Simulation summary

## Ga vacancy near the interface of Al2O3 on GaN(0001), depth 6.1 Å in GaN, interface 1 = Ga-polar (0001) GaN meeting Al₂O₃, 4 N nearest neighbours
HSE06 results
remark: one site in one model; a metastable level; a broken-symmetry spin state; this method missed its lab check
vertical trap level above EV of GaN, charge state +1 → 0: 1.11 eV
E_rel (q: +1 → 0, after the vertical transition): 0.39 eV
vertical trap level above EV of GaN, charge state 0 → +1: 0.22 eV
E_rel (q: 0 → +1, after the vertical transition): 0.50 eV
ΔQ (+1/0): 1.9 amu^½ Å

## N vacancy near the pseudomorphic Al₀.₂₅Ga₀.₇₅N/GaN(0001) interface, 1.6 Å into the GaN from interface 1 (Ga-face (0001) GaN against Al₀.₂₅Ga₀.₇₅N), site bonded to 4 Ga
HSE06 results
remark: one site in one model; this method missed its lab check
vertical trap level above EV of GaN, charge state 0 → -1: 3.83 eV
E_rel (q: 0 → -1, after the vertical transition): 0.68 eV
vertical trap level above EV of GaN, charge state -1 → 0: 2.38 eV
E_rel (q: -1 → 0, after the vertical transition): 0.77 eV
ΔQ (0/-1): 3.0 amu^½ Å